Calculated properties

Formula & Case & Method & Remark & Shortest H(adsorbate)-La(surface) bond length [angstrom] & Largest-magnitude change in B-H bond length on adsorption (signed) [angstrom] \\
\hline
B$_2$H$_6$ on the bare (0001) facet of hexagonal La$_2$O$_3$ & coverage 0.83 × 10¹⁴ cm⁻², molecular state & r2SCAN+rVV10 & at best metastable, as a reacted form is lower in r2SCAN+rVV10 & 2.85 & 0.005 \\